First-principles data

DFT-r2SCAN run on tetragonal SrAg₄Al₉ (No. 140) finished: permittivity at 633 nm (ε1) = -15, permittivity at 633 nm (ε2) = 25
DFT-r2SCAN run on Sc6RuBi2 (P-62m) finished: permittivity at 633 nm (ε1) = 4.0, permittivity at 633 nm (ε2) = 10
DFT-r2SCAN run on trigonal ordered Hf₀.₅Ti₀.₅As (No. 164) finished: permittivity at 633 nm (ε1) = 0.94, permittivity at 633 nm (ε2) = 16
DFT-r2SCAN run on orthorhombic CeRuAl (No. 62) finished: permittivity at 633 nm (ε1) = 8.8, permittivity at 633 nm (ε2) = 33